Calculated properties

compound	case	functional	remark	highest occupied level of the slab relative to the vacuum level before reaction [eV]	slab conduction band minimum (CBM) including surface states, relative to vacuum, before reaction [eV]	highest occupied eigenvalue of the reacted slab, referenced to the vacuum level, with no gas-phase products present [eV]	bottom of the slab's unoccupied states relative to vacuum at the end of the step, with any evolved gas removed [eV]
Si(110):H (1 H per top Si)	etch step (*Si)(*SiH)2Si(OH) + H2O2(g) → (*Si)(*SiH)Si(OH)2 + *SiH(OH) (H2O2 breaking the Si-Si chain bond), simulation box with 1.25 nm² in-plane area	r2SCAN+rVV10	its k-points omit Γ, so the gap may be too wide	-5.38	-3.31	-5.13	-3.08